First-principles data

Crystal, Case, Method, Remark, "Ga 1s binding energy shift in the initial-state approximation, relative to the Ga mean in the pristine film [eV]", Initial-state Ga 1s core-level binding energy shift relative to the same atom in the defect-free structure [eV]
amorphous InGaZnO4 of low density (4.75 g/cm³), "Ga atom (bonded to 4 O; 3.36 Å from the defect) at an O vacancy (charge 0; the missing O was bonded to 2 In and 1 Ga; nearest metals Ga at 1.6 Å, In at 1.8 Å, In at 2.4 Å, Ga at 3.4 Å and In at 3.6 Å)", r2SCAN, not checked against measurements; a learned potential made the glass; with the core hole its sign may differ, -0.28, -0.10